Co diffusion along the Σ13 (431)[-111] symmetric tilt grain boundary in fcc Cu by DFT-PBEsol (remark: the same calculation in r2SCAN missed its lab check) → segregation energy from its most stable site in bulk Cu (negative if bound) 0.03 eV
baddeleyite-type hafnium dioxide, pair made of an Al-on-Hf substitution and a Nb-on-Hf substitution, charge +1, spin 1/2, about C1 symmetry, nucleus: O with 3 Hf at 2.03 to 2.16 Å, 2.76 Å from the atom with the most spin by DD-PBE0 on HSE06 geometries (remark: a lower, rearranged state exists) → isotropic ¹⁷O hyperfine coupling a -8.43 MHz, axial ¹⁷O hyperfine coupling b (A∥ = a + 2b) -7.61 MHz, quadrupole coupling eQVzz/h of ¹⁷O 1.27 MHz, net spin on the atom (in its Voronoi cell) 0.042 electrons
argutite (germanium oxide), Ta-on-Ge substitution, minimum-energy configuration at every charge state by DFT-HSE06 (remark: not checked against measurements) → lowest principal value of the elastic dipole (positive if it expands the crystal) (charge +1, Fermi level at the valence band top) 9.9 eV, middle principal value of the elastic dipole (positive if it expands the crystal) (charge +1, Fermi level at the valence band top) 11.5 eV, highest principal value of the elastic dipole (positive if it expands the crystal) (charge +1, Fermi level at the valence band top) 15.4 eV
interstitial H near the interface of amorphous Al2O3 on SnO(001), 0.2 Å into SnO from interface 1, bonded to 1 O in charge state +1 and to 1 Sn in charge state -1 by HISS (remark: one site in one model; shallow levels aren't counted) → stable charge across the gap of SnO 1 e
SiH3(NiPr2)(ads) on Si0.5Ge0.5(100)-(2×1)-Cl, with two Cl per dimer, one on each atom, intact molecule, surface coverage 0.82 nm^-2 by RPBE-D3//r2SCAN+rVV10 (remark: not checked against measurements; one random arrangement of the alloy; at best metastable, as a reacted form is lower in r2SCAN+rVV10) → adsorption energy (negative if bound) -0.39 eV
bare Ru(0001) surface, band of the symmetric C-H stretch of CH3 bonded to C (2 modes per cell) at the reacting site before the step ZnEt* → Zn* + Et* (earlier: ZnEt2 dissociates at its bond to Et), 1.0 nm² surface cell by DFT-PBEsol (remark: such values missed their lab check in r2SCAN+rVV10) → harmonic wavenumber (intensity-weighted mean) 2922 cm-1
MgSiO3 in non-crystalline form, reaction Mg-O + NH3 → Mg-NH2 + H-O of one molecule with one Mg-O bond, one 1.91 Å bond, chosen for its low-lying saddle point, between the attacked Mg (bonded to 5 O) and the leaving O (bonded to 1 Si and 2 Mg, at 88° and 170° to the bond) by PBE0-D3(BJ) on r2SCAN+rVV10 geometries (remark: the same calculation in r2SCAN+rVV10 missed its lab check on reaction energies; a learned potential made the glass; other bonds change too; the search is unsure in glasses with a metal; the attacked bond doesn't fully break) → reaction energy (from the free gas and the empty glass, negative if favourable) -0.31 eV
Pd at the coincidence interface of Rh(111) with Ti-terminated TiN(111), one solute atom per 1.00 nm², matched at 16:13 surface cells, rotated by 13.9°, TiN strained by -0.4% and -0.4% by DFT-PBEsol (remark: the same calculation in r2SCAN missed its lab check; an idealized interface, with no sites tried inside the TiN; the conductor would break within itself first) → Rice-Wang change in the work of separation per solute atom (negative if embrittling) (solute on the TiN fracture surface) -0.66 eV